Computed values

formula & space group & case & observed & theory & result \\
\hline
Pr22ThOs7Tl4 & Cmc21, #36 & - & - & r2SCAN meta-GGA & volume per atom 29.5 A^3/atom \\
RbZn2Sb2 & I4/mmm & spin-orbit: if heavy & - & Ziman's formula (on r²SCAN's electron-phonon coupling, with PBEsol's spin-orbit correction) & r2SCAN phonon-limited temperature coefficient of resistivity α at 300 K with any correction for spin-orbit coupling 0.341 % per K \\
Cd2ZnBe7Te10 & C2, #5 & - & - & HSE06 hybrid DFT & computed E_gap 2.78 eV \\
Li3MgSbO5 & P-1, #2 & - & - & r2SCAN meta-GGA & computed minimum direct band gap 4.12 eV \\
Ca3HgO4 & R-3, #148 & - & - & r2SCAN meta-GGA & K_0 119 GPa \\
Li2PtS2 & Immm & - & - & r²SCAN+rVV10 & E_f -0.98 eV atom⁻¹ \\
calcite-type GaBO3 & R-3c & temperature: 300, mass of: Ga, mass: 27.0 & - & Boltzmann equation in r²SCAN, with Ga's mass set to 27 & orientation-averaged phonon thermal conductivity at 300 K from the Boltzmann transport equation using r²SCAN and a modified mass for one element 28.06 W/(m·K); lattice thermal conductivity along the most conductive direction at 300 K (BTE, r2SCAN, atomic mass of one element changed) 28.49 W/(m·K); smallest principal component of the lattice thermal conductivity tensor at 300 K from the Boltzmann transport equation with r²SCAN and a modified mass for one element 27.85 W/(m·K); κ_L,max/κ_L,min at 300 K (r²SCAN, BTE, mass of one element modified) 1.02; direction-averaged κ_L at 300 K without isotope scattering (r2SCAN phonon BTE, modified atomic mass for one element) 28.58 W/(m·K); average frequency-normalised phonon broadening at 300 K from Boltzmann transport in r2SCAN with a modified mass for one element 0.78 % \\
Fe2Pd & P4/mmm, #123 & - & - & r2SCAN meta-GGA & computed E_gap 0.00 eV \\
ZrO2 & Pbca & - & - & HSE06 with spin-orbit coupling & HSE06 direct–fundamental gap difference including SOC 0.00 eV; HSE06 band gap reduction due to spin-orbit coupling 0.00 eV \\
SnGeO4 & Cmmm & - & - & r2SCAN meta-GGA & computed E_gap 1.83 eV \\
Ca4Nb2O9 & P3c1, #158 & element: O & - & harmonic phonons in HSE06 (as a correction to r²SCAN's) & HSE06 rms displacement of O along one axis at 0 K 0.0581 Å; HSE06 rms displacement of O along one axis at 298 K 0.087 Å \\
Li2Ga3N3H2 & R3m & (11-20) surface & - & r2SCAN meta-GGA & γ_surf 1.39 J/m² \\
wolframite-type gallium niobate & - & - & - & r2SCAN meta-GGA & ρ_calc 5.91 g/cc; decomposition energy (negative if stable) -11 meV/atom; cohesion energy 6.00 eV atom⁻¹ \\
Si2ON2 & Cmc21 & (010) surface & - & r²SCAN+rVV10 & γ_surf 2.42 J/m² \\
ZnSb2 & I4122, #98 & - & - & Boltzmann equation in r²SCAN+rVV10 & wave-like tunneling fraction of the lattice thermal conductivity at 300 K from the Boltzmann transport equation with r2SCAN 3.93 %; mean relative phonon linewidth at 300 K (BTE, r2SCAN) 2.39 % \\
Hf2Zr5Ti2O9 & P31m, #157 & - & - & r²SCAN+U & net magnetization 0.00 μB/atom \\
tin(II) telluride & R3m, #160 & - & SnTe (NaCl type, Fm-3m): bulk modulus 42 GPa (mean cation polyhedral modulus, equals crystal's by symmetry) & r2SCAN meta-GGA & K_0 31 GPa \\
LuMnGa & Pnma, #62 & - & - & r2SCAN meta-GGA & volume per atom 19.3 A^3/atom \\
HfVMo (001) & Imma, #74 & - & - & r2SCAN meta-GGA & γ_surf 2.60 J/m² \\
NaMoO2 & P-1 & temperature: 900, bands: hse06, carriers: electrons, doping: 19 & - & strained cells' stresses (r²SCAN) & longitudinal modulus C_L as entered in AMSET 299 GPa \\
ZnHfO3 & R-3c & - & - & r²SCAN+rVV10 & computed E_gap 4.10 eV \\
Ac4SbS3 & C2/m, #12 & - & - & r²SCAN, from the optical spectrum & conduction-electron plasma energy 3.65 eV \\
Mn2HF3 & P2/m & - & - & HSE06 hybrid DFT & position of the strongest Raman peak (HSE06) 1092 cm-1; Raman scattering efficiency of the strongest peak above 50 cm⁻¹ (HSE06) 58.2 10⁻⁹ per cm and steradian; total Raman scattering efficiency above 50 cm⁻¹ (HSE06, LO modes excluded) 131.3 10⁻⁹ per cm and steradian; integrated intensity of the strongest Raman mode normalized to the total spectral area, calculated with HSE06 44 %; highest zone-centre vibrational wavenumber from HSE06, excluding the LO shift 1325 cm-1 \\
ZnSc7N8 & Fm-3m, #225 & - & - & r2SCAN meta-GGA & ρ_calc 4.54 g/cc; decomposition energy (negative if stable) 105 meV/atom; cohesion energy 6.05 eV atom⁻¹; Fermi-level density of states 0.27 per eV per atom \\